- HfO2 (Pca21), Mg on Hf's site next to N on O's site, charge +2, spin 1/2, on the O site with 3 Hf at a mean 2.10 Å, about C1 symmetry, nucleus: Hf with 7 O at 2.08 to 2.28 Å, 3.02 Å from the atom with the most spin: DD-PBE0 on HSE06 geometries (remark: the electron may be partly the host's own; the isotropic part lacks core polarization) A_iso(¹⁷⁷Hf) 32.8 MHz, dipolar ¹⁷⁷Hf hyperfine coupling constant T (A∥ = a_iso + 2T) 3.19 MHz